Simulation summary

CCHCHCHC* + O* → CCHCHCC* + OH* on Mo(110) / harmonic transition-state theory on optB88-vdW//rev-vdW-DF2 (remark: the same calculation in rev-vdW-DF2 missed its lab check on barriers) / 200 °C forward rate constant per site at unit coverages, log10(k/s⁻¹): -5.1 / 300 °C forward rate constant per site at unit coverages, log10(k/s⁻¹): -1.9 / 400 °C forward rate constant per site at unit coverages, log10(k/s⁻¹): 0.3 / log10(k_rev/s⁻¹) at 300 °C, per site at unit coverages: 4.8
Te-substituted Pca2₁ HfO2, 3.12% of cation sites, zero stress, single Hf31TeO64 SQS, single domain, axis 1 ∥ long axis, axis 3 ∥ P (fluorite reference) / LDA (remark: not checked against measurements) / second-order elastic constant C44: 96 GPa / second-order elastic constant C55: 102 GPa / second-order elastic constant C66: 140 GPa